First-principles data

compound, space group, method, arithmetic mean of the Voigt and Reuss shear moduli [GPa], Young's modulus (Voigt–Reuss–Hill average) [GPa], Poisson's ratio (Hill), longitudinal acoustic velocity (polycrystalline average) [km s⁻¹], polycrystalline transverse sound velocity [km s⁻¹], Debye temperature Θ_D from the average sound velocity [K]
ordered Hf₀.₅Ti₀.₅N, "Pmmn, no. 59", PET-OMat-S (machine-learned potential), 125.9, 322.9, 0.283, 6.491, 3.573, 537.9